Simulation summary

1. rock-salt ScN, under uniaxial strain of +1.2% in the [110] direction: PET-MAD-S 1.6 (machine-learned potential) strain energy 1.870 meV/atom, tension-positive uniaxial stress 4.517 GPa
2. Zr2N2ClBr [Pmm2], +0.8% biaxial strain in the (001) plane: PBE+D3(BJ) strain energy 1.537 meV/atom, mean in-plane normal stress in the tension-positive convention 1.578 GPa
3. B-Ta2O5 [C2/c], (001) in-plane biaxial strain of +2.4%, no out-of-plane cell relaxation: SevenNet-0 (machine-learned potential) strain energy 13.13 meV/atom, mean in-plane normal stress in the tension-positive convention 6.867 GPa
4. trigonal In6SbAs5 [P3m1], under uniaxial strain of -2% in the [0001] direction: r2SCAN strain energy 3.387 meV/atom, tension-positive uniaxial stress -1.806 GPa
5. SrZrN2 [R-3m], -2.4% biaxial strain in the (0001) plane: LDA strain energy 21.41 meV/atom, mean in-plane normal stress in the tension-positive convention -10.26 GPa
6. GeSe, two-dimensional crystal, strained -1.5% along both in-plane axes: PBEsol strain energy 4.850 meV/atom, mean normal membrane stress (tension positive) -1.235 N/m
7. monoclinic TaNbO5 [Pm], +2.4% equibiaxial strain in (010): SevenNet-0+D3(BJ) (machine-learned potential) strain energy 18.74 meV/atom, mean in-plane normal stress in the tension-positive convention 7.452 GPa
8. CdI2-type SnSe2, under uniaxial strain of +0.5% in the [1-100] direction: r2SCAN+rVV10 strain energy 0.175 meV/atom, tension-positive uniaxial stress 0.490 GPa
9. hexagonal ordered W0.5Mo0.5O2 [P-6m2], -3% equibiaxial strain in (0001): PBE+D3(BJ) (remark: doubtful) strain energy 47.45 meV/atom
10. trigonal ordered Ti0.5Zr0.5S2 [P-3m1], -1.2% equibiaxial strain in (0001): LDA strain energy 3.224 meV/atom, mean in-plane normal stress in the tension-positive convention -2.291 GPa
11. tetragonal ordered Zr0.75Hf0.25O2 [P-4m2], +0.75% equibiaxial strain in (001): MACE-MPA-0 (machine-learned potential) strain energy 2.089 meV/atom, mean in-plane normal stress in the tension-positive convention 3.803 GPa
12. monoclinic Li5TaO5 [C2/m], under uniaxial strain of +1.6% in the [100] direction: PBE strain energy 0.925 meV/atom, tension-positive uniaxial stress 2.204 GPa
13. orthorhombic CaCdZn [Ima2], (001) in-plane biaxial strain of +3%, no out-of-plane cell relaxation: PET-OMAD-S (machine-learned potential) strain energy 12.65 meV/atom, mean in-plane normal stress in the tension-positive convention 2.825 GPa
14. trigonal InBSb2 [P3m1], (11-20) in-plane biaxial strain of +1.6%, no out-of-plane cell relaxation: MACE-MPA-0 (machine-learned potential) strain energy 5.399 meV/atom, mean in-plane normal stress in the tension-positive convention 1.989 GPa
15. hexagonal ZnTe [P6422], (0001) in-plane biaxial strain of +2.25%, no out-of-plane cell relaxation: LDA strain energy 9.754 meV/atom, mean in-plane normal stress in the tension-positive convention 2.674 GPa
16. La3YO6 [Cm], -2% biaxial strain in the (001) plane: PBEsol strain energy 9.935 meV/atom, mean in-plane normal stress in the tension-positive convention -5.109 GPa